DFT results

## BaPbSe2 in P4/mmm
PBEsol results
polycrystalline shear modulus in the Voigt-Reuss-Hill approximation: 22.69 GPa
modulus of elasticity (Hill average): 58.31 GPa
highest Γ-point phonon frequency of the simulation cell: 152.9 1/cm
ν_VRH: 0.285
longitudinal sound speed in the polycrystalline material: 3.398 km/s
speed of sound (shear waves, polycrystal): 1.863 km/s

## InGaAlSb3 in Imm2
PBEsol results
polycrystalline shear modulus in the Voigt-Reuss-Hill approximation: 26.22 GPa
modulus of elasticity (Hill average): 66.78 GPa
ν_VRH: 0.274
Vickers hardness predicted by an empirical model: 3.959 GPa
longitudinal sound speed in the polycrystalline material: 4.027 km/s

## hexagonal diamond Si in P6₃/mmc
PBEsol results
polycrystalline shear modulus in the Voigt-Reuss-Hill approximation: 60.44 GPa
modulus of elasticity (Hill average): 149.2 GPa
C11: 184.6 GPa
C12: 54.66 GPa
C13: 37.81 GPa
measured: Si (Fd-3m): Young's modulus = 162 GPa; Si (diamond cubic, Fd-3m): shear modulus = 63.7 GPa (300 K, square root of c44(c11-c12)/2 from single-crystal constants)

## Sr₂Si in Pnma
PBEsol results
polycrystalline shear modulus in the Voigt-Reuss-Hill approximation: 18.36 GPa
modulus of elasticity (Hill average): 45.95 GPa
ν_VRH: 0.251
longitudinal sound speed in the polycrystalline material: 3.970 km/s
speed of sound (shear waves, polycrystal): 2.289 km/s

## ilmenite NaSbO₃ in R3̄
PBEsol results
polycrystalline shear modulus in the Voigt-Reuss-Hill approximation: 37.41 GPa
modulus of elasticity (Hill average): 96.80 GPa
C11: 206.6 GPa
C12: 93.93 GPa
C13: 26.89 GPa

## ordered Mg₀.₅Hg₀.₅Se in P4̄m2
PET-MAD-S 1.6 (machine-learned potential) results
polycrystalline shear modulus in the Voigt-Reuss-Hill approximation: 15.56 GPa
modulus of elasticity (Hill average): 41.99 GPa
C11: 72.46 GPa
C12: 28.78 GPa
C13: 40.26 GPa
C33: 54.92 GPa

## Heusler ScNi₂Ga
PET-OMAD-S (machine-learned potential) results
polycrystalline shear modulus in the Voigt-Reuss-Hill approximation: 43.78 GPa
modulus of elasticity (Hill average): 118.8 GPa
C11: 170.7 GPa
C12: 122.0 GPa
C44: 64.82 GPa
ν_VRH: 0.357

## AlBN₂ in P3m1, ε_biax = +1.2% in the (101̄0) plane
PBEsol results
polycrystalline shear modulus in the Voigt-Reuss-Hill approximation: 137.5 GPa
modulus of elasticity (Hill average): 345.3 GPa
strain energy per atom: 3.974 meV per atom
⟨σ∥⟩ (tension positive): 6.478 GPa
ν_VRH: 0.256